DFT results

With r2SCAN+rVV10, we obtain for Tb-doped polar orthorhombic ZrO2 (Pca2₁) with Tb on 18.8% of cation sites and charge-compensating vacancies on 4.69% of O sites (zero stress, single Zr26Tb6O61 SQS, single domain, axis 1 ∥ long axis, axis 3 ∥ P (fluorite reference)) (remark: not checked against measurements; the polar phase is strongly distorted; a more distorted form of the stress-free polar phase is lower) a piezoelectric coefficient d33 of -1.0 pm/V, a piezoelectric coefficient d31 of 3.0 pm/V, a piezoelectric coefficient d32 of -1.9 pm/V, a piezoelectric coefficient d15 of 3.8 pm/V, a piezoelectric coefficient d24 of 12.6 pm/V and an effective d33,f of a film clamped by its substrate, along c of -0.88 pm/V.